Simulation summary

dried amorphous SiO2, with strained, exposed Si and 1.4 free OH per nm², MoO2Cl2 adsorbed on a full inhibitor layer of butanethiol (bound by BuSH → C4H9S* + H*; 0.7 per nm²), 1.45 nm² cell by transition-state theory on r²SCAN+rVV10 (remark: not checked against measurements; one patch of a glass that a learned potential made; the slab has a lower form; with estimated vibrations) => Arrhenius activation energy of molecular desorption (400 °C) 0.59 eV, log10 of the prefactor of molecular desorption in s⁻¹ (400 °C) 16.4, log10 of the rate constant of molecular desorption in s⁻¹ (250 °C) 10.7, log10 of the rate constant of molecular desorption in s⁻¹ (400 °C) 12.0, log10 of the rate constant of molecular desorption in s⁻¹ (550 °C) 12.8